Computed values

hydroxylated monoclinic HfO2 (001) facet with 7.6 μ-OH groups per nm², Hf atom (in C3H8HfN; bonded to N, and to 4 O of the surface) of the adsorbed product of the step O-H* + (O)2Hf(NEtMe)2* → (O)3Hf(NEtMe)* + HNEtMe (earlier: Hf(NEtMe)4 binds at O-H and loses NEtMe as HNEtMe, then the grafted group loses NEtMe as HNEtMe to another O-H), coverage 0.95 per nm²
functional: HSE06 ΔSCF on r2SCAN+rVV10 geometries
remark: its lab check passed, but had no case like this; the product may have lower forms; less sure for a transition metal in a compound
core-level Hf 4f7/2 binding-energy shift (relative to the substrate's own line): -0.40 eV